First-principles data

* the gas-phase dissociation ScCl2(OtBu) → ScCl(OtBu) + Cl: r2SCAN-D4//ωB97X-D3(BJ) (remark: not checked against measurements) bond dissociation energy at 0 K 5.30 eV
* gas-phase dissociation MoO2(NH2)(iPr-amd) → MoO2(iPr-amd) + NH2, iPr-amd: N,N'-diisopropylacetamidinato: ωB97M-V//ωB97X-D3(BJ) (remark: not checked against measurements) bond dissociation energy at 0 K 2.67 eV
* gas-phase dissociation BMe3(OMe2) → BMe2(OMe2) + CH3: PBE0-D3(BJ)//ωB97X-D3(BJ) (remark: not checked against measurements) bond dissociation energy at 0 K 4.05 eV
* the gas-phase dissociation ZrCl3(NiPr2) → ZrCl3 + NiPr2: r2SCAN-D4//ωB97X-D3(BJ) (remark: not checked against measurements) bond dissociation energy at 0 K 3.76 eV
* gas-phase dissociation FeCpMe(CO)2 → FeMe(CO)2 + Cp: B2GP-PLYP-D3(BJ)//ωB97X-D3(BJ) (remark: not checked against measurements; the double hybrid and the other functionals disagree; a ground state's spin is unsure; spin-contaminated) bond dissociation energy at 0 K 4.75 eV
* gas-phase dissociation Co(NH2)(cod) → Co(NH2) + cod, cod: 1,5-cyclooctadiene: B2GP-PLYP-D3(BJ)//ωB97X-D3(BJ) (remark: not checked against measurements; spin-contaminated) bond dissociation energy at 0 K 1.93 eV
* gas-phase dissociation Co(CO)2(NO)(NCMe) → Co(CO)2(NCMe) + NO, NCMe: acetonitrile: r2SCAN-D4//ωB97X-D3(BJ) (remark: not checked against measurements) bond dissociation energy at 0 K 2.18 eV
* gas-phase dissociation Cu(nacnac)(C2H4) → Cu(nacnac) + C2H4, nacnac: N,N'-dimethyl-2,4-pentanediiminato: PBE0-D3(BJ)//ωB97X-D3(BJ) (remark: not checked against measurements) bond dissociation energy at 0 K 1.42 eV